Computed values

## 4H-SiC (space group P63mc), Na on Si's site, 4H polytype, quasi-cubic (k) Si site, charge -3, no free-carrier scattering, 1e20 defects/cm³
HSE06 (partly with r2SCAN force constants) + T-matrix and Boltzmann transport results
remark: the same calculation in r2SCAN missed its lab check on dopants that give free carriers; from a small supercell, whose images affect the defect strongly
mean phonon-defect scattering rate from the mass change alone (2 THz): 0.0023 ns⁻¹
mean phonon-defect scattering rate from the mass change alone (3 THz): 0.012 ns⁻¹
mean phonon-defect scattering rate from the mass change alone (4 THz): 0.040 ns⁻¹
mean phonon-defect scattering rate from the mass change alone (6 THz): 0.23 ns⁻¹
mean phonon-defect scattering rate from the mass change alone (8 THz): 1.3 ns⁻¹
mean phonon-defect scattering rate from the mass change alone (12 THz): 7.4 ns⁻¹

## wurtzite AlN (space group P63mc), Ga on Al's site, neutral, 1e20 defects/cm³
r2SCAN + T-matrix and Boltzmann transport results
remark: this method missed its lab check
mean phonon-defect scattering rate from the mass change alone (2 THz): 0.33 ns⁻¹
mean phonon-defect scattering rate from the mass change alone (3 THz): 2.2 ns⁻¹
mean phonon-defect scattering rate from the mass change alone (4 THz): 10 ns⁻¹
mean phonon-defect scattering rate from the mass change alone (6 THz): 150 ns⁻¹
mean phonon-defect scattering rate from the mass change alone (8 THz): 59 ns⁻¹
mean phonon-defect scattering rate from the mass change alone (12 THz): 53 ns⁻¹